| Formula | System | Method | Remark | Result |
|---|---|---|---|---|
| amorphous SiO2 with 4.1 × 10¹⁴ F atoms/cm² | etch step (*O)2SiF2 + HF(g) + HF(g) → (*O)SiF3 + *OH + HF(g) (HF breaking the Si-O back bond, with a second HF as the proton's relay), site: Si, initial bonds: F 1.56 Å, F 1.58 Å, O 1.60 Å, O 1.61 Å, bond broken: 1.61 Å, cell area: 1.45 nm² | HSE06-D3(BJ)//r2SCAN+rVV10 | r2SCAN+rVV10 missed its lab check on barriers; a lower adsorbed state, with the proton already passed, may exist; one patch of a glass that a learned potential made; one site of one small amorphous model; the surface is metastable, as it has a lower form | barrier height ΔE‡ above the adsorbed pre-reaction complex 0.78 eV; overall activation energy (maximum energy rise from any state to any later state, desorption included) 0.78 eV |
| H-terminated Si(001)-(2×1) stepped surface whose SB step edges are rebonded | reaction Ge2H6(g) + H* → GeH3* + GeH4(g) (exchange with a surface group; the molecule's Ge atom gives one of its own H atoms to the leaving group, and takes the surface's) at a surface Si atom that is rebonded to a step, 4.73 nm² surface cell | ωB97M-V//r2SCAN+rVV10 | not checked against measurements; the saddle covers only part of the step | ΔE‡ (from the adsorbed state) 1.70 eV; TS energy vs. separated reactants 1.21 eV; Ea,rev (from adsorbed products) 1.65 eV; overall activation energy, largest rise from any state to a later one, with desorption included 1.70 eV |
| amorphous Si3N4 with 4.3 NH2 and 4.3 NH per nm² | reaction CHO2* + H2O → HCOOH + OH* at a full inhibitor layer of HCOOH (bound by HCOOH + NH2* → CHO2* + NH3; 4.3 per nm²), 1.16 nm² cell | optB88-vdW//r2SCAN+rVV10 | r2SCAN+rVV10 missed its lab check on layers' densities and losses; its edge-sharing tetrahedra may be unusually reactive; one patch of a glass that a learned potential made; the slab has a lower form | barrier height measured from the adsorbed state 0.78 eV; apparent activation energy relative to the separated reactants 0.28 eV; reaction energy with the products still adsorbed, referenced to the separated reactants -0.22 eV; reaction energy between isolated reactants and isolated products -0.07 eV; desorption energy of the gaseous by-product 0.15 eV |
| H-terminated Ge(001)-(2×1) except at the reaction site | reaction H2S(g) → SH* + H* (dissociative adsorption) at the two atoms of one dimer (bare Ge and bare Ge), 2.56 nm² surface cell | RPBE//r2SCAN+rVV10 | r2SCAN+rVV10 missed its lab check on barriers | ΔE‡ (from the adsorbed state) 0.30 eV; TS energy vs. separated reactants 0.07 eV; backward reaction barrier 1.24 eV |
| Si0.5Ge0.5(100)-(2×1) with one H per dimer atom | etch step (*Ge)2SiF2 + HF(g) → (*Ge)SiF3 + *GeH (HF breaking the Si-Ge back bond; once the site has reacted with 1 HF), bonded neighbors of one Si in the initial state: F (1.60 Å), F (1.60 Å), Ge (2.37 Å), Ge (2.37 Å), lateral cell area 1.22 nm² | ωB97M-V//r2SCAN+rVV10 | r2SCAN+rVV10 missed its lab check on barriers; a lower path may exist; one random arrangement of the alloy | barrier height measured from the adsorbed state 1.67 eV; ETS relative to the separated reactants 1.39 eV; backward reaction barrier 2.54 eV |